First-principles data

We ran r2SCAN+rVV10//rev-vdW-DF2 on SiH3CH3 adsorbed on Si-terminated MnP-type RhSi(011) (axes b < a < c) precovered with 4.4 CH2CHCH2 per nm² (surface cell area 1.58 nm²) (remark: the same calculation in rev-vdW-DF2 missed its lab check on clean surfaces; it binds differently on the clean surface) and found that its change in adsorption energy from the clean surface (positive if weaker) is 0.28 eV.
When the nearest metal to an H on metal at an O vacancy holding one H (charge +1) in non-crystalline Ga-Zn oxide of metal composition Ga:Zn = 1:2 is calculated with DFT-r2SCAN (remark: such values missed their lab check; a learned potential made the glass; some sites include a lasting rearrangement of the glass), the size of the quadrupole coupling C_Q of ⁶⁷Zn (mean over 5 sites where that is Zn) is 17.4 MHz, the size of the quadrupole coupling C_Q of ⁶⁷Zn (lowest of 5 sites where that is Zn) is 13.0 MHz, the size of the quadrupole coupling C_Q of ⁶⁷Zn (highest of 5 sites where that is Zn) is 19.9 MHz, the scatter (1σ) of the size of the quadrupole coupling C_Q of ⁶⁷Zn (over 5 sites where that is Zn) is 3.1 MHz, the size of the quadrupole coupling C_Q of ⁷¹Ga (mean over 16 sites where that is Ga) is 17.1 MHz and the size of the quadrupole coupling C_Q of ⁷¹Ga (lowest of 16 sites where that is Ga) is 8.6 MHz.
When a surface Si atom (bonded to 4 Ni and Si, and to Zr of the adsorbate; 0.2 Å above the adsorbate-free surface's top heavy atom) beside intact adsorbed Zr(NEtMe)4 on bare NiSi(010), in the setting Pnma, whose b is the shortest axis (coverage 0.44 per nm²) is calculated with r2SCAN+rVV10 (remark: the thin slab distorts; the surface is metastable, as it has a lower form; partly dissociated, with a bond stretched by over 18%), the shortest bond length Si-Ni is 2.28 Å, the longest bond length Si-Ni is 2.44 Å, the bond length Si-Si is 2.48 Å and the bond length Si-Zr (to the adsorbate) is 3.09 Å.
When an unsupported 1.35-nm-thick nanosheet with (100) faces, made of HfN (Fm-3m) (number of atomic layers N = 6) is calculated with DFT-r2SCAN (remark: not checked against measurements), the excess energy over the bulk crystal (0 K) is 0.173 eV/atom and the excess energy per nominal surface area (0 K) is 1.64 J/m².
When a suspended 0.44 nm diameter [110]-oriented nanowire of Mo<sub>3</sub>Al (Pm-3n) (longitudinal transport at 300 K, one 7-atom Al<sub>2</sub>Mo<sub>5</sub> unit per period) is calculated with RPBE on rescaled r2SCAN geometries (remark: not checked against measurements; functionals differ widely on its moments), the ballistic conductance (Fermi level shifted by -0.2 eV) is 1.27 G₀, the ballistic conductance (Fermi level shifted by -0.1 eV) is 0.530 G₀, the ballistic conductance (Fermi level shifted by +0.1 eV) is 0.858 G₀ and the ballistic conductance (Fermi level shifted by +0.2 eV) is 1.05 G₀.
When H loss from adsorbed Si<sub>3</sub>H<sub>8</sub> to give SiH<sub>3</sub>SiH<sub>2</sub>SiH<sub>2</sub>* and H* on the Co/Si termination of CoSi(100) after preadsorption of 4.3 PF<sub>3</sub>/nm² (surface cell area 1.17 nm²) is calculated with rev-vdW-DF2 (remark: not checked against measurements; an adsorbed state may be short-lived), the reaction energy (each species adsorbed separately) is 0.01 eV.
When zinc blende Zn0.67Mg0.33O with Li on 8.33% of the cation sites and compensating vacancies on 4.17% of the O sites (stress-free, one quasi-random Zn28Mg16Li4O46 cell) is calculated with r2SCAN+rVV10, the effective coordination number of Zn is 3.8, the mean bond length of Zn is 1.956 Å, the effective coordination number of Mg is 4.0, the mean bond length of Mg is 1.960 Å, the effective coordination number of Li is 3.2 and the mean bond length of Li is 1.903 Å.
We ran B3LYP-D4/C-PCM on the third transition state in the aqueous cleavage of the Si-O bond of Si(CH2Cl)(CH3)2-OSiH3 (a cluster model of a silylated oxide or low-k film) by water (3 further explicit waters, in pure water, associative path; at this point: Si-O breaks and 2 H transfers) and found that its Si-O distance (bond to the leaving group) is 2.081 Å and its magnitude of the imaginary frequency is 737 cm-1.
We ran DFT-r2SCAN on 4H-SiC (P63mc) at a substitutional In doping level of 7.6×10²⁰/cm³ (1.56% of Si lattice sites) (charge-neutral periodic doping, hexagonal site bonded to 4 carbon atoms, cell fixed to the undoped r2SCAN lattice, dopant site symmetry 3m, no spin-orbit interaction) (remark: not checked against measurements) and found that its calculated band gap of the undoped host is 2.605 eV.
We ran r2SCAN+rVV10 on the band of the Hf-O stretch of OH bonded to Hf (mixed with the bend of OH bonded to Hf; 2 modes per cell) at the reacting site before the step O-H* + MoO2Cl2 → O-MoO2Cl* + HCl on amorphous HfO<sub>2</sub> slab bearing 6.7 OH per square nanometer of surface (cell area 1.2 nm²) (remark: such values missed their lab check in r2SCAN+rVV10; one small patch, and a learned potential made the glass) and found that its harmonic wavenumber of the band's lowest mode is 543 cm-1 and its harmonic wavenumber of the band's highest mode is 575 cm-1.
When the [AsO(C<sub>2</sub>H<sub>4</sub>NO<sub>2</sub>)<sub>2</sub>(OH)<sub>2</sub>]⁻ anion in water (trigonal bipyramidal, singlet, ligand bound by 2 amine N; ligand, in any protonation state: glycinate) is calculated with B3LYP-D4/C-PCM with no outer waters, the bond length from As to the ligand's amine N is 2.088 Å, the bond length from As to oxo is 1.657 Å and the bond length from As to hydroxide is 1.745 Å.
We ran PBE0-D3(BJ) on r2SCAN+rVV10 geometries on the reaction Al-O + H2 → Al-H + H-O of one molecule with one Al-O bond in Al<sub>3</sub>O<sub>3</sub>N (amorphous) (2-bond average, typical sites) (remark: barely checked against measurements; a learned potential made the glass; probably about 0.2 eV too low, to judge by coupled cluster on molecules; the search is unsure in glasses with a metal; the molecule may have easier ways to react; at some sites the attacked bond doesn't fully break) and found that its transition-state energy (relative to the free gas and the empty glass) is 2.32 eV.
We ran transition-state theory on RPBE//r2SCAN+rVV10 on the reaction H* + H* → H2(g) (recombinative desorption) at two bonded surface atoms (Ga-H and Sb-H) on GaSb (110) surface, otherwise clean (1.58 nm² surface cell) (remark: r2SCAN+rVV10 missed its lab check on barriers) and found that its log10 of the rate constant of crossing the barrier in s⁻¹ (400 °C) is 5.6, its log10 of the rate constant of crossing the barrier in s⁻¹ (550 °C) is 7.0 and its log10 of the rate constant of crossing the barrier in s⁻¹ (700 °C) is 8.0.
When gaseous Mo(EtCp)H2 (name: (ethylcyclopentadienyl)dihydridomolybdenum) is calculated with G0W0@ωB97X-D3(BJ)//ωB97X-D3(BJ) (remark: not checked against measurements), the binding energy of occupied level 1 (counted from the highest, with levels of like energy grouped) is 7.7 eV, the binding energy of occupied level 2 (counted from the highest, with levels of like energy grouped) is 8.0 eV, the binding energy of occupied level 3 (counted from the highest, with levels of like energy grouped) is 8.5 eV, the binding energy of occupied level 4 (counted from the highest, with levels of like energy grouped) is 9.0 eV, the binding energy of occupied level 5 (counted from the highest, with levels of like energy grouped) is 9.4 eV and the binding energy of occupied level 6 (counted from the highest, with levels of like energy grouped) is 9.4 eV.
When N_O point defect close to the interface of amorphous SiO<sub>2</sub> on amorphous InGaZnO<sub>4</sub> (site in the amorphous InGaZnO<sub>4</sub> film, 3.0 Å off interface 1, bonds to 1 gallium, 1 indium and 2 zinc) is calculated with DFT-HSE06 (remark: one site in one model; a metastable level; includes a wider rearrangement of the stack; not converged with the cell's size; its depth differs with its charge; this method missed its lab check; includes rebonding), the vertical level above valence band of amorphous InGaZnO4 (charge +2 to +1) is 3.36 eV, the relaxation energy after the vertical transition (charge +2 to +1) is 2.12 eV and the mass-weighted displacement ΔQ between the charge states (+2/+1) is 21.4 amu^½ Å.
When a K<sub>Al</sub> center in wurtzite AlN (charge -1, spin 1/2, about Cs symmetry, nucleus: K with 5 N at 2.29 to 3.10 Å, part of the defect, 2.29 Å from the atom with the most spin) is calculated with DFT-HSE06 (remark: the isotropic part lacks core polarization), the isotropic ³⁹K hyperfine coupling a is 13.9 MHz and the axial ³⁹K hyperfine coupling b (A∥ = a + 2b) is 7.45 MHz.
We ran LAK on r2SCAN geometries on an O atom (bonded to 4 Zn; 3.06 Å from the defect) at an O vacancy (charge +2; the missing O was bonded to 2 Ga and 1 Zn; nearest metals Zn at 2.3 Å, Ga at 2.9 Å, Ga at 2.9 Å, Zn at 3.0 Å and Zn at 3.2 Å) in non-crystalline Ga-Zn oxide of metal composition Ga:Zn = 1:5 (remark: such values missed their lab check; a learned potential made the glass; includes a lasting rearrangement of the glass) and found that its quadrupole coupling C_Q of ¹⁷O is 2.44 MHz.
We ran BEEF-vdW on rev-vdW-DF2 geometries on an ordered monolayer of the carboxylic acid C7H6O2 (R-COOH → RCOO* + ½ H2, R = phenyl) on pristine Ta-terminated θ-TaN (0001) surface (molecules packed at 4.48 per nm², 2 to a cell) (remark: not checked against measurements; the uncoated surface has a lower, rebuilt form; a carboxylate has bent over, and binds through its carbon too; a packing with broken molecules is lower, so the layer may not last) and found that its reaction energy per molecule (from the uncoated surface and the gas, negative if favourable) is -2.72 eV.
When the reaction O-AlEt2* + OH → O-AlEt(OH)* + Et (ligand's substitution by a radical; following O-H* + AlEt3 → O-AlEt2* + C2H6; the grafted Al is bonded to one O and one OH of the surface) on α-cristobalite SiO<sub>2</sub>(101) with single silanols (one OH per surface Si) at 4.9 per nm² (1.63 nm² surface cell) is calculated with rev-vdW-DF2//r2SCAN+rVV10 (remark: not checked against measurements), the transition-state energy (relative to the separated reactants) is -2.76 eV, the reverse barrier (from the adsorbed products) is 0.05 eV and the overall barrier (largest rise from any state to a later one, desorption included) is 0.36 eV.
We ran PBEsol on rescaled r2SCAN geometries on the Ru-O pair (Ru on Co's site and interstitial O) in Co (Fm-3m) (108-site supercell) (remark: not checked against measurements) and found that its binding energy (of the most stable configuration found, positive if they attract) is -0.002 eV.
When a free-standing 1.17 nm thick (001) film of TaAs (I41md) (8 atomic layers, unlike faces with the top one Ta-terminated, with 8.4 F atoms/nm² adsorbed in an ordered layer on the top face, 300 K, current along the more conductive in-plane <100> axis) is calculated with RPBE on rescaled r2SCAN geometries (remark: not checked against measurements; for the clean film: a lower magnetic state may have been missed), the ratio to the clean film's ballistic conductance (along the same crystal direction) is 1.15.
We ran PBEsol ΔSCF on HSE06 geometries on a Hf atom (bonded to 6 O at 2.02 to 2.31 Å; 2.2 Å from the defect's centre; 1.3 Å into the amorphous HfO2 from the SiO2/HfO2 interface nearest the channel's upper face) at an O vacancy (charge +2; 0.1 Å into the amorphous HfO2 from the SiO2/HfO2 interface nearest the channel's upper face) in a stack of HfO<sub>2</sub>/SiO<sub>2</sub> gate stack on Si(001) (remark: atoms' shifts narrowly missed their lab check; one small model of the interface; includes a wider rearrangement of the stack; atoms move off their sites; without the defect, a final state kept from drawing electrons into an empty level; a final state kept from drawing electrons into an empty level; the frozen core made Hf's shifts 21% too large in test molecules) and found that its core-level Hf 4f binding-energy shift (relative to the same atom without the defect) is 0.34 eV, its initial-state part of the Hf 4f shift (relative to the same atom without the defect) is 0.29 eV and its final-state (screening) part of the Hf 4f shift (relative to the same atom without the defect) is 0.05 eV.
We ran PBEsol on rescaled r2SCAN geometries on an I<sub>i</sub> center in Ti<sub>2</sub>N (P4<sub>2</sub>/mnm) (I2 partial pressure of 1 bar, provided no compound precipitates) (remark: not checked against measurements; the lowest interstitial has a host atom off its site, which may take a high barrier to reach; in the undisturbed crystal it would dissolve less, bind to vacancies more strongly and perhaps move faster; the small cell strains the interstitial, raising its energy) and found that its log10 of the solubility in I atoms per host atom (100 °C) is -89.8, its log10 of the solubility in I atoms per host atom (400 °C) is -51.9 and its log10 of the solubility in I atoms per host atom (800 °C) is -34.3.
We ran PW6B95-D3(BJ)//ωB97X-D3(BJ) on the exchange reaction BBr<sub>2</sub>CH<sub>2</sub>CH<sub>3</sub>(g) + Zn(C<sub>2</sub>H<sub>5</sub>)<sub>2</sub>(g) → BBr(CH<sub>2</sub>CH<sub>3</sub>)<sub>2</sub>(g) + Zn(C<sub>2</sub>H<sub>5</sub>)Br(g) (remark: not checked against measurements) and found that its activation enthalpy at 298 K (from separated reactants, singlet path) is -5.4 kJ/mol.